Task: estimate the DFT-r2SCAN result for a Zn atom (bonded to 5 O; 2.83 Å from the defect) at two interstitial H from a split H2 (charge 0; as one H on metal and a hydroxyl; the metals nearest to either H are Zn at 1.6 Å, In at 2.7 Å, In at 2.8 Å, Zn at 2.8 Å and In at 3.1 Å) in amorphous 2:1:2 indium-gallium-zinc oxide (remark: such values missed their lab check; a learned potential made the glass).
Answer: ⁶⁷Zn quadrupolar coupling constant C_Q 20.3 MHz and quadrupolar asymmetry parameter η_Q 0.78

Task: estimate the HSE06 on r2SCAN geometries result for a Zn atom (bonded to 4 O; 3.19 Å from the defect) at interstitial H (charge -1; as H on metal; nearest metals Zn at 1.6 Å, Zn at 1.6 Å, Zn at 2.8 Å, Zn at 2.9 Å and Zn at 3.2 Å) in non-crystalline Ga-Zn oxide of metal composition Ga:Zn = 1:5 (remark: such values missed their lab check; a learned potential made the glass; usually not the lowest form at this charge; includes a lasting rearrangement of the glass).
Answer: ⁶⁷Zn quadrupolar coupling constant C_Q -15.4 MHz

Task: estimate the HSE06 on r2SCAN geometries result for a Zn atom (bonded to 3 O and 2 H; to 4 O without the defect; 1.76 Å from the defect) at an O vacancy holding two H (charge 0; as two H on metals; the missing O was bonded to 2 Ga and 1 Zn; nearest metals Ga at 1.8 Å, Zn at 2.0 Å, Zn at 3.0 Å, Zn at 3.1 Å and Ga at 3.2 Å) in non-crystalline Ga-Zn oxide of metal composition Ga:Zn = 1:1 (remark: such values missed their lab check; a learned potential made the glass; includes a lasting rearrangement of the glass).
Answer: ⁶⁷Zn quadrupolar coupling constant C_Q 33.8 MHz

Task: estimate the r2SCAN with semicore states result for a Zn atom (bonded to 5 O at 1.97 to 2.40 Å) in amorphous 1:3:6 indium-gallium-zinc oxide (defect-free, quenched sample 5) (remark: such values missed their lab check; a learned potential made the glass).
Answer: ⁶⁷Zn quadrupolar coupling constant C_Q 12.4 MHz

Q: What does DFT-r2SCAN give for a Zn atom (neighbours O at 1.87, 1.88 and 1.99 Å; nearest metal Zn at 2.84 Å; 2.83 Å from the defect) at an O vacancy (charge +2; the missing O was bonded to 2 Ga and 1 Zn; nearest metals Zn at 2.8 Å, Ga at 2.9 Å, Ga at 3.0 Å, Zn at 3.0 Å and Ga at 3.3 Å) in non-crystalline Ga-Zn oxide of metal composition Ga:Zn = 1:2 (remark: such values missed their lab check; a learned potential made the glass; includes a lasting rearrangement of the glass)?
A: The ⁶⁷Zn quadrupolar coupling constant C_Q is 52.2 MHz and the quadrupolar asymmetry parameter η_Q is 0.51.

Task: estimate the r2SCAN with semicore states result for a Zn atom (bonded to 4 O at 1.94 to 2.08 Å) in non-crystalline In-Zn oxide of metal composition In:Zn = 1:2 (defect-free, quenched sample 5) (remark: such values missed their lab check; a learned potential made the glass).
Answer: ⁶⁷Zn quadrupolar coupling constant C_Q 21.9 MHz

Task: estimate the HSE06 on r2SCAN geometries result for a Zn atom (bonded to 4 O; 3.88 Å from the defect) at interstitial H (charge +1; as a hydroxyl; nearest metals In at 2.6 Å, In at 2.7 Å, In at 3.0 Å, In at 3.1 Å and In at 3.1 Å) in non-crystalline In-Zn oxide of metal composition In:Zn = 2:1 (remark: such values missed their lab check; a learned potential made the glass; includes a lasting rearrangement of the glass).
Answer: ⁶⁷Zn quadrupolar coupling constant C_Q -20.1 MHz

Task: estimate the r2SCAN with semicore states result for a Zn atom (bonded to 5 O at 1.94 to 2.35 Å) in amorphous 1:3:2 indium-gallium-zinc oxide (defect-free, quenched sample 6) (remark: such values missed their lab check; a learned potential made the glass).
Answer: ⁶⁷Zn quadrupolar coupling constant C_Q -8.6 MHz

Q: What does HSE06 on r2SCAN geometries give for a Zn atom (bonded to 2 O; to 3 O without the defect; 1.39 Å from the defect) at an O vacancy with one H 3.2 Å away (charge -1; as H on metal; the missing O was bonded to 3 In and 1 Ga; the metals nearest to the vacant site are Zn at 1.4 Å, In at 1.8 Å, In at 2.3 Å, Ga at 3.0 Å and Ga at 3.5 Å) in low-density a-InGaZnO4 (ρ = 5.53 g/cm³) (remark: such values missed their lab check; a learned potential made the glass; metals trap two of the electrons, and in HSE06 such forms are almost never as stable as charge +1; includes a lasting rearrangement of the glass)?
A: The ⁶⁷Zn quadrupolar coupling constant C_Q is 31.0 MHz.

Task: estimate the LAK on r2SCAN geometries result for a Zn atom (neighbours O at 1.92, 1.94 and 2.14 Å; H at 1.62 Å; nearest metal Zn at 2.66 Å; 1.62 Å from the defect) at interstitial H (charge -1; as H on metal; nearest metals Zn at 1.6 Å, Zn at 1.9 Å, Zn at 2.1 Å, Zn at 3.0 Å and Zn at 3.1 Å) in non-crystalline In-Zn oxide of metal composition In:Zn = 1:5 (remark: such values missed their lab check; a learned potential made the glass; usually not the lowest form at this charge).
Answer: ⁶⁷Zn quadrupolar coupling constant C_Q 27.1 MHz and quadrupolar asymmetry parameter η_Q 0.30

Q: What does LAK on r2SCAN geometries give for a Zn atom (bonded to 4 O; 2.98 Å from the defect) at interstitial H (charge -1; as a hydroxyl; nearest metals Ga at 2.4 Å, Zn at 2.5 Å, Ga at 2.8 Å, In at 2.8 Å and Zn at 3.0 Å) in amorphous In-Ga-Zn oxide (In:Ga:Zn = 1:4:1) (remark: such values missed their lab check; a learned potential made the glass; metals trap two of the electrons, and in HSE06 such forms are almost never as stable as charge +1)?
A: The ⁶⁷Zn quadrupolar coupling constant C_Q is -29.9 MHz.

Q: What does HSE06 on r2SCAN geometries give for a Zn atom (bonded to 4 O; 3.56 Å from the defect) at an O vacancy holding one H (charge +1; as H on metal; the missing O was bonded to 2 In and 1 Ga; nearest metals In at 2.1 Å, In at 2.3 Å, Ga at 2.7 Å, Zn at 3.0 Å and Ga at 3.2 Å) in amorphous 2:1:3 indium-gallium-zinc oxide (remark: such values missed their lab check; a learned potential made the glass; includes a lasting rearrangement of the glass)?
A: The ⁶⁷Zn quadrupolar coupling constant C_Q is 22.2 MHz.

Q: What does LAK on r2SCAN geometries give for a Zn atom (bonded to 4 O; 3.58 Å from the defect) at an O vacancy holding one H (charge -1; as H on metal; the missing O was bonded to 2 In, 1 Ga and 1 Zn; nearest metals Ga at 1.8 Å, In at 2.1 Å, In at 2.2 Å, Zn at 2.2 Å and In at 3.5 Å) in amorphous In-Ga-Zn oxide (In:Ga:Zn = 5:1:3) (remark: such values missed their lab check; a learned potential made the glass; it may ionize in a larger cell; metals trap two of the electrons, and in HSE06 such forms are almost never as stable as charge +1; the sign means little, as η is near 1)?
A: The ⁶⁷Zn quadrupolar coupling constant C_Q is -23.4 MHz.

Q: What does DFT-r2SCAN give for a Zn atom (bonded to 5 O; 2.67 Å from the defect) at an O vacancy (charge 0; the missing O was bonded to 1 In, 1 Ga and 1 Zn; nearest metals In at 1.8 Å, Ga at 2.5 Å, Zn at 2.6 Å, Zn at 2.7 Å and In at 3.3 Å) in amorphous 3:2:1 indium-gallium-zinc oxide (remark: such values missed their lab check; a learned potential made the glass; it may ionize in a larger cell)?
A: The ⁶⁷Zn quadrupolar coupling constant C_Q is 28.2 MHz and the quadrupolar asymmetry parameter η_Q is 0.41.

Task: estimate the DFT-r2SCAN result for a Zn atom (bonded to 3 O and 1 H; to 4 O without the defect; 1.94 Å from the defect) at an O vacancy holding two H (charge +2; as one H on metal and a hydroxyl; the missing O was bonded to 1 In and 3 Zn; nearest metals In at 1.9 Å, Zn at 2.2 Å, Zn at 2.2 Å, Zn at 2.3 Å and In at 3.3 Å) in non-crystalline In-Zn oxide of metal composition In:Zn = 1:3 (remark: such values missed their lab check; a learned potential made the glass).
Answer: ⁶⁷Zn quadrupolar coupling constant C_Q 34.0 MHz and quadrupolar asymmetry parameter η_Q 0.20

Task: estimate the LAK on r2SCAN geometries result for a Zn atom (bonded to 4 O at 1.94 to 2.05 Å) in non-crystalline Ga-Zn oxide of metal composition Ga:Zn = 2:1 (defect-free, quenched sample 5) (remark: such values missed their lab check; a learned potential made the glass).
Answer: ⁶⁷Zn quadrupolar coupling constant C_Q -21.1 MHz